compound  space group  case  functional  remark  result
hydroxylated monoclinic ZrO2(-111), with 4.5 bridging OH per nm²  -  surface Zr atom (bonded to 6 O, and to Cl of the adsorbate; 1.2 Å below the adsorbate-free surface's top heavy atom) beside the adsorbed product of the step O-H* + TaCl5 → O-TaCl4* + HCl, coverage 0.75 per nm²  HSE06 ΔSCF on r2SCAN+rVV10 geometries  its lab check passed, but had no case like this; the product may have lower forms; less sure for a transition metal in a compound  core-level Zr 3d5/2 binding-energy shift (relative to the substrate's own line) 0.35 eV
diamond-cubic Ge  Fd-3m  P on Ge's site next to a vacancy of Ge, net spin 1 μB at charge 0 and 0 μB at charge -1  HISS  the spin is unsure; a lower electronic state was found; other motions may carry the capture; such barriers missed their lab check, and real ones can be far lower  Marcus capture barrier (electron capture at charge 0) 0.22 eV
adsorbed nickel atom on freestanding single-layer arsenene (β phase)  -  -  dielectric-dependent range-separated hybrid r2SCAN  depends on the cell's size; such values missed their lab check  transition level above valence band (+1/0) 0.45 eV; transition level below conduction band (+1/0) 2.63 eV; transition level relative to the vacuum level (+1/0) -5.84 eV
one Si atom on free-standing graphene with a four-atom hole (one C and its three neighbours)  -  -  transition-state theory on r2SCAN+rVV10  not checked against measurements; bonds of the sheet break open; only between two bound sites, not for getting free; leaving the opening costs more; rough, by a factor of ten or more; no tunnelling  log10 of the rate of crossing the barrier through the sheet in s⁻¹ (from where it lands, 25 °C) 0.3; log10 of the prefactor for crossing the barrier through the sheet in s⁻¹ (from where it lands, 25 °C) 12.5; log10 of the rate of crossing the barrier through the sheet in s⁻¹ (from where it lands, 400 °C) 7.1; log10 of the prefactor for crossing the barrier through the sheet in s⁻¹ (from where it lands, 400 °C) 12.5
amorphous SiO2 surface bearing 4.1 OH groups per nm²  -  reaction O-H* + O-ZnCl* → (O)2Zn* + HCl (later ligand exchange; following O-H* + ZnCl2 → O-ZnCl* + HCl; the grafted Zn is bonded to one O and one OH of the surface), surface supercell of 1.45 nm²  r2SCAN+rVV10  this method missed its lab check on barriers; a lower path may exist; may be largely strain; one patch of a glass that a learned potential made; the saddle may be that of another motion  activation barrier 1.56 eV; reverse barrier (from the adsorbed products) 0.20 eV; overall barrier (largest rise from any state to a later one, desorption included) 1.97 eV
the aqueous cleavage of the In-As bond of In(OH)2(H2O)-AsH2 (a cluster model of InAs) by HF  -  6 further explicit waters, etchant at 1 mol/L, a path on which the metal first binds the new group  LC-ωPBE-D3(BJ)/SMD//B3LYP-D4  this method missed its lab check; the metal has fewer neighbors than in many solids, so may react far more easily than its film; the metal may hold too few waters; ωB97M-V's barriers on metals are below measured ones  Gibbs energy barrier at 25 °C (largest rise from the reactants or any minimum reached first, even off the path) 72.8 kJ/mol; log10 of the Eyring rate per bond in s⁻¹ (25 °C, 1 mol/L of etchant) 0.0
BAs:Ge (F-43m, N_Ge = 5.7×10²⁰ cm⁻³, 1.56% of As sites)  -  periodically repeated neutral dopants, lattice constants fixed at the undoped r2SCAN values, no SOC  r2SCAN  not checked against measurements  shift of the valence band edge on doping (aligned at the host's cores) 0.090 eV; spectral weight kept by the valence band edge 96 %; share of the valence band edge on Ge 2.9 %; shift of the conduction band edge on doping (aligned at the host's cores) 0.038 eV; spectral weight kept by the conduction band edge 99 %; share of the conduction band edge on Ge 0.5 %
transition state of the gas-phase protolysis TaCp(CO)4 + HBr → TaBr(CO)4 + CpH  -  reaction path with spin multiplicity 1  ωB97X-D3(BJ)  -  Ta-C distance (breaking bond) 2.35 Å; Ta-C Mayer bond order (breaking bond) 1.84; H-Br distance (breaking bond) 2.09 Å; H-Br Mayer bond order (breaking bond) 0.30; Ta-Br distance (forming bond) 3.65 Å; Ta-Br Mayer bond order (forming bond) 0.20
amorphous WO3  -  one He atom, at one cell's bottleneck, centred 3.65 Å from the nearest atom of the undisturbed glass, closest contact He to O 3.64 Å  r2SCAN on r2SCAN+rVV10 geometries  not checked against measurements; a learned potential made the glass; its cells are open ones, with large voids; counted from a lower form of the glass; the top is approximate, as no saddle converged  barrier to diffusion (highest point of the easiest path through the glass, relative to the lowest site) 0.00 eV
single O atom inserted into amorphous Zr41Si11N48  -  one supercell, highest-energy transition state of the easiest percolating path, with Zr atoms at 2.01, 2.04 and 2.14 Å  r2SCAN  a learned potential made the glass  imaginary vibrational frequency of O in the fixed host (lowest of three modes) 206 cm⁻¹; vibrational frequency of O in the fixed host (middle of three modes) 452 cm⁻¹; vibrational frequency of O in the fixed host (highest of three modes) 640 cm⁻¹
an O vacancy in amorphous In-Nb oxide (In:Nb = 5:1)  -  mean over sites, Fermi level at the conduction band minimum, against ½O2  HSE06  a learned potential made the glass; not checked against measurements; single trapped electrons weren't searched, and may be lower in hybrids  formation energy (charge +2) 3.01 eV
Zr(C2H4)Cl3* → ZrCl3* + C2H4* on D0₂₃ ZrAl3(110) (Al-terminated)  -  -  harmonic transition-state theory on rev-vdW-DF2  this method missed its lab check on barriers  log10 of the forward rate constant in s⁻¹ (200 °C) 1.5; log10 of the forward rate constant in s⁻¹ (300 °C) 3.5; log10 of the forward rate constant in s⁻¹ (400 °C) 5.0; log10 of the backward rate constant in s⁻¹ (300 °C, per site at unit coverages) 7.6